A lanthanum substitutional on barium (La_Ba) in As2 Ba1 Ca1 Cd1 (space group Cmc21) (1 in 6) was studied in vdW-DF-C09 (remark: doubtful: it includes the strain energy of another functional's geometry), where its substitutional energy equals 0.74 eV.
Within GGA-PBEsol, a chlorine substitutional on carbon (Cl_C) in MAX-phase V2GaC (1 in 8) is found to have a substitutional energy of 3.17 eV.
Bi substituting for Sb (4-fold site) in La2Ni4GeSb3 (space group P-4m2) (1 in 12) was studied in r2SCAN+rVV10, where its substitutional energy equals 0.91 eV.
Within OFR2, a manganese substitutional on zinc (Mn_Zn) in sphalerite zinc telluride (1 in 16) (remark: doubtful: it includes the strain energy of another functional's geometry) is found to have a substitutional energy of 0.57 eV.